Sr2CoN2O8 (C2/m); DFT-HSE06; E_form: -1.30 eV atom⁻¹